First-principles data

| Crystal | Symmetry | System | Functional | Remark | Maximum zone-center phonon frequency (no LO-TO splitting) [cm^-1] | measured |
|---|---|---|---|---|---|---|
| KGaBiH | P3m1 | - | PET-OMat-S (machine-learned potential) | without LO-TO splitting | 1454 | - |
| Cd2Zn3STe4 | R3m | - | DFT (PBEsol) | without LO-TO splitting | 304 | - |
| MgZnPb | P63/mmc | - | PET-OMat-S (machine-learned potential) | without LO-TO splitting | 237 | - |
| C8H12O4 | P-1 | at 8 GPa | HSE06+D3(BJ) | without LO-TO splitting | 3666 | - |
| Ge3Si | P21/m | +1% biaxial strain in the (001) plane | r2SCAN meta-GGA | without LO-TO splitting | 463 | - |
| SrLaAlO4 | I4mm | - | r2SCAN meta-GGA | without LO-TO splitting | 660 | - |
| BaScP2O8 | P-3m1 | - | MACE-MPA-0 (machine-learned potential) | without LO-TO splitting | 971 | - |
| Ru2Co5Ni | I4/mmm | - | PET-OMat-S (machine-learned potential) | without LO-TO splitting | 253 | - |
| TiNiCu4Al2 | Pmmm | - | EAM (force field) | without LO-TO splitting | 305 | - |
| In2SbAl2P5 | I-4m2 | - | DFT (PBEsol) | without LO-TO splitting | 413 | - |
| Ba2TlNbO6 | C2/m | - | MACE-MPA-0 (machine-learned potential) | without LO-TO splitting | 688 | - |
| Sr2NiCuP2 | P-6m2 | - | HSE06 hybrid DFT | without LO-TO splitting | 288 | - |
| Ba2Sr2SiGe | P-4m2 | - | DFT (PBEsol) | without LO-TO splitting | 190 | - |
| ReO3 | P6/mmm | on the lattice of WO3 | DFT (PBEsol) | without LO-TO splitting | 820 | - |
| CuGa2Te4 | I-42m | started as Fmm2 | HSE06 hybrid DFT | without LO-TO splitting | 229 | - |
| C6F4S4 | P21/c | - | HSE06+D3(BJ) | without LO-TO splitting | 1773 | - |
| HfZr4In | Cmmm | - | PET-MAD-S 1.6 (machine-learned potential) | without LO-TO splitting | 176 | - |
| Mn2Fe3Co2 | Cm | - | PET-OMat-S (machine-learned potential) | without LO-TO splitting | 301 | - |
| cubic ZrO2 | - | - | DFT (PBEsol) | without LO-TO splitting | 566 | ZrO2 (monoclinic, P21/c): highest zone-centre phonon = 757 cm⁻¹ (highest Raman-active mode, Raman spectroscopy) |
| NaLi2IrH6 | P-3m1 | - | SevenNet-0 (machine-learned potential) | without LO-TO splitting | 2163 | - |
| CH3F2NOS | P-1 | at 0.5 GPa | PET-OMAD-S+D3(BJ) (machine-learned potential) | without LO-TO splitting | 3059 | - |
| SnF4 | C2/c | at 3 GPa | PET-OMat-S+D3(BJ) (machine-learned potential) | without LO-TO splitting | 517 | - |
| BeCd2SSe2 | Cm | - | PET-OMat-S+D3(BJ) (machine-learned potential) | without LO-TO splitting | 550 | - |
| Pb4HgSe5 | R-3m | - | PET-MAD-S 1.6 (machine-learned potential) | without LO-TO splitting | 154 | - |
| BaLi2GeS4 | I-42m | - | DFT (PBEsol) | without LO-TO splitting | 380 | - |
| BaRh3Zn2 | P6/mmm | - | vdW-DF-C09 | without LO-TO splitting | 265 | - |
| ScAgHfS4 | Imma | - | PET-MAD-S 1.6 (machine-learned potential) | without LO-TO splitting | 361 | - |
| Cd3Zn2STe4 | Cm | - | Stillinger-Weber (force field) | without LO-TO splitting | 398 | - |
| La4AsP2Se | P2/m | - | DFT (PBEsol) | without LO-TO splitting | 256 | - |
| HfMoPtS6 | Cm | - | rVV10 | without LO-TO splitting | 343 | - |
| RbBaP | F-43m | - | DFT-LDA | without LO-TO splitting | 178 | - |
| PtCo2Pd | P3m1 | - | EAM (force field) | without LO-TO splitting | 290 | - |